CsPdTe [C2/m], (0 1 0) surface plane, thickness t = 4.6 Å | r²SCAN | E_vac − E_VBM: 3.4 eV
Ba2CN2I2 [C2/m], (010) surface, 4.7 Å film | r²SCAN+SOC | E_vac − E_VBM: 5.4 eV
AgCuF6 [R-3], (11-20) surface plane, thickness t = 7.9 Å | r²SCAN | E_vac − E_VBM: 9.0 eV
CaMgSb2, (100) film, thickness ≈ 9 Å, indexed as {100} in the underlying tetragonal cell | optPBE-vdW | E_vac − E_VBM: 3.9 eV
chalcopyrite AgInSe2 [I-42d], (110) surface, 4.3 Å film | r²SCAN | E_vac − E_VBM: 6.1 eV
α-lithium iodate, (10-10) surface plane, thickness t = 4.7 Å | GGA-PBEsol | E_vac − E_VBM: 6.3 eV
SrNiO3 [P63mc], (10-10) surface, 4.6 Å film | HSE06 | E_vac − E_VBM: 5.3 eV
ScAg2InO4 [P-3m1], (10-10) surface plane, thickness t = 14.0 Å | HSE06 | E_vac − E_VBM: 6.1 eV
SrAuBiSe3 [P21/m], (010) surface, 12.2 Å film | r²SCAN | E_vac − E_VBM: 5.5 eV
LiCaAs [Pnma], (0 0 1) surface plane, thickness t = 15.7 Å | MS0 | E_vac − E_VBM: 2.7 eV
Pb3S2Te [C2/c], (0 1 0) surface plane, thickness t = 19.5 Å | HISS | E_vac − E_VBM: 5.1 eV
Ga3BN2P2 [P3m1], (11-20) surface, 8.3 Å film | r²SCAN | E_vac − E_VBM: 5.2 eV